First-principles data

r²SCAN gives intermetallic Ba₆Ga₅ in Immm, orthorhombic a magnetisation of 0.030 T and a spin polarisation at Fermi level of -77 %.
r²SCAN gives Zr5MnFe4 in P4/mmm a states at the Fermi level of 0.62 per eV per atom.
HSE predicts that Nb₉O₂₁(AsO₄) in C2, monoclinic has a calculated least direct gap of 3.84 eV and a calculated band gap with spin-orbit coupling of 3.73 eV.
r²SCAN+rVV10 gives zinc fluoborate in C2/m, monoclinic an energy of formation of -2.90 eV/atom.
r²SCAN predicts that the cobalt scandium chloride CoSc₇Cl₁₂ in R-3, rhombohedral has an elastic constant (C11) of 56.6 GPa, an elastic constant (C12) of 15.6 GPa, an elastic constant (C13) of 13.3 GPa, an elastic constant (C33) of 61.6 GPa, an elastic constant (C44) of 19.2 GPa and an elastic constant (C14) of 4.9 GPa.
r²SCAN predicts that SrRh6Sb3As in P-6m2 has a states at Fermi level with spin-orbit coupling of 0.57 per eV per atom.
r²SCAN+rVV10 predicts that the lithium thallium lead chloride LiTlPb₂Cl₆ in R3, rhombohedral has a mean Bader charge (Li) of 0.92 e, a mean Bader charge (Tl) of 0.74 e, a mean Bader charge (Pb) of 1.34 e and a mean Bader charge (Cl) of -0.72 e.
r²SCAN+rVV10 shifted to the HSE06 gap predicts that the strontium lead sulfide SrPb₂S₃ in Immm, orthorhombic has a refractive index at long wavelengths of 2.98, an electronic permittivity of 8.87, a refractive index at 589 nm of 3.56, a birefringence at long wavelengths of 0.244, a birefringence at 589 nm of 0.715 and an onset of direct absorption at 1 per μm of 2.15 eV.
r²SCAN predicts that the zirconium iron silicide Zr₃Fe₄Si₄ in Immm, orthorhombic has a plasma frequency of 1.92 eV, a rms Fermi velocity of 2.07 ×10⁵ m/s, a resistivity times mean free path of 29.8 ×10⁻¹⁶ Ω m², a lowest plasma frequency of 1.37 eV, a highest plasma frequency of 2.35 eV and a resistivity times mean free path along best axis of 22.2 ×10⁻¹⁶ Ω m².
r²SCAN gives Sc2ZnGa3 in P3m1 an elastic constant (C11) of 189 GPa, an elastic constant (C12) of 58.1 GPa, an elastic constant (C13) of 47.0 GPa, an elastic constant (C33) of 143 GPa, an elastic constant (C44) of 80.4 GPa and an elastic constant (C14) of 2.5 GPa.
r²SCAN predicts that La2AgSn3 in Fmmm has a field gradient Vzz (Ag) of 4.04 ×10²¹ V/m² and a field gradient's asymmetry (Ag) of 0.13.
r²SCAN+rVV10 gives YInI6 in C2 a mean Bader basin volume (Y) of 15.8 Å³, a mean Bader basin volume (In) of 17.6 Å³ and a mean Bader basin volume (I) of 48.7 Å³.
r²SCAN predicts that La4PtCu3 in Pmm2 has a net moment of 0.03 μB/atom.
r²SCAN gives intermetallic AgAuZn in P6₃/mmc, hexagonal a shear modulus of 27.2 GPa, a Young's modulus of 75.8 GPa, a Poisson ratio of 0.39, a density of 12.5 g/cm³, a hydrostatic bulk modulus of 118 GPa and a universal anisotropy index of 0.66.
r²SCAN predicts that Ba2AuGeSi2 in Fmmm has an elastic constant (C44) of 33.9 GPa, an elastic constant (C55) of 49.2 GPa and an elastic constant (C66) of 32.9 GPa.
r²SCAN predicts that Ti5Tc4Cu in P4/mmm has a mean Bader basin volume (Ti) of 9.8 Å³, a mean Bader basin volume (Tc) of 20.2 Å³ and a mean Bader basin volume (Cu) of 17.5 Å³.
r²SCAN predicts that Ga(SO₄)(OH) in C2/c, monoclinic has a hole mass (at 3° from the normal to the bc plane) of 1.7 m_e, a hole mass (at 3° from c) of 3.5 m_e and a hole mass (along b) of 3.7 m_e.
r²SCAN+SOC predicts that the lanthanum magnesium zinc sulfide La₂MgZnS₅ in Cmc2₁, orthorhombic has a valence spin splitting of 0.00 meV and a conduction spin splitting of 0.00 meV.
r²SCAN gives intermetallic FeNi₂ in Cmcm, orthorhombic an interband ε2 (0.5 eV) of 31, an interband ε2 (0.75 eV) of 31, an interband ε2 (1 eV) of 25, an interband ε2 (1.25 eV) of 22, an interband ε2 (1.5 eV) of 28 and an interband ε2 (2 eV) of 29.
r²SCAN gives intermetallic Y₃CoAu in C2/m, monoclinic a net moment of 0.00 μB/atom.
HSE gives the thallium copper tantalum sulfide Tl₃Cu₃Ta₂S₈ in C2, monoclinic a calculated least direct gap of 3.00 eV, a calculated band gap with spin-orbit coupling of 2.41 eV and a calculated least direct gap with spin-orbit coupling of 2.78 eV.
r²SCAN predicts that intermetallic CaMg₉Al₃ in C2/m, monoclinic has an electrons per atom (filled shells, Al 3p) of 3.4 and a band centre from the Fermi level (filled shells, Al 3p) of -2.78 eV.
r²SCAN gives SrNiPdGa in R3m a colour CIELAB (L*) of 79, a colour CIELAB (a*) of 1, a colour CIELAB (b*) of 3 and a colour CIELAB (C*) of 3.
HSE predicts that LiGaBr3 in P21/m has a calculated band gap of 4.20 eV.
r²SCAN gives BaCu2SnGe in P4/nmm a plasma frequency of 5.09 eV, a rms Fermi velocity of 6.79 ×10⁵ m/s, a resistivity times mean free path of 13.4 ×10⁻¹⁶ Ω m², a lowest plasma frequency of 4.01 eV, a highest plasma frequency of 5.55 eV and a resistivity times mean free path along best axis of 11.4 ×10⁻¹⁶ Ω m².
r²SCAN gives intermetallic Ce₂Zn₅Pb in Cmcm, orthorhombic a net spin moment (with spin-orbit coupling) of 2.11 μB per formula unit.
r²SCAN gives intermetallic PdCu₃Ga₈ in Pm-3m, cubic an energy of formation of -0.19 eV/atom.
HSE gives the barium zinc cobalt fluoride BaZnCo₂F₈ in P-1, triclinic a sizes of the largest moments within atomic spheres (Co) of 2.59 μB.
r²SCAN gives intermetallic MgAu₂Ga in P6₃/mmc, hexagonal a shear modulus of 40.4 GPa, a Young's modulus of 108 GPa, a Poisson ratio of 0.33, a density of 11.2 g/cm³, a hydrostatic bulk modulus of 107 GPa and a universal anisotropy index of 0.06.
r²SCAN predicts that intermetallic Ca₃Cu₇Al₂ in R-3m, rhombohedral (remark: metallic, and in good metals electrons carry most of the heat) has a bulk over shear modulus of 2.63, a longitudinal sound speed of 4.83 km/s, a transverse sound speed of 2.43 km/s, a mean sound speed of 2.72 km/s, a Debye temperature of 318 K and a minimum lattice thermal conductivity of 0.83 W/(m K).
GW (G0W0 from r²SCAN) predicts that Cd₂GeSiP₄ in I-4, tetragonal has a calculated band gap of 2.16 eV.
r²SCAN+rVV10 gives C₆H₄CuN₄O₂ in P2₁/c, monoclinic an elastic constant (C11) of 30.6 GPa, an elastic constant (C12) of 17.4 GPa, an elastic constant (C13) of 15.4 GPa, an elastic constant (C22) of 24.9 GPa, an elastic constant (C23) of 19.7 GPa and an elastic constant (C33) of 40.2 GPa.